Simulation summary

formula  space group  system  functional  remark  formation energy [eV]
Cr3B4  Immm  neutral Cr vacancy, site 2a at 0 0 0, Cr-rich  r2SCAN  -  2.09
Ge3 Zr5  P63/mcm  neutral V_Zr, site 4d at 1/3 2/3 0, Zr-rich  r2SCAN  -  2.48
Al4 Co3 Fe1  P4/mmm  neutral V_Co, site 1b at 0 0 0.5, Co-rich  r2SCAN  -  1.41
Ag2CdGeS4  Pmn21  neutral Ag vacancy, Ag-rich  r2SCAN  -  0.89
Ag1 Ba1 F1 S1  P4/nmm  neutral V_S, S-rich  r2SCAN  -  2.51
Se3 Ti1  P21/m  neutral V_Ti, Ti-rich  r2SCAN+rVV10  ends as Se on Ti's site beside a vacancy of Se  5.18
Hg1 Sn1 Yb1  P63mc  neutral V_Hg, Hg-rich  r2SCAN  -  0.46
Ba1 Cd2 P2  P-3m1  neutral V_P, P-rich  r2SCAN+rVV10  -  2.91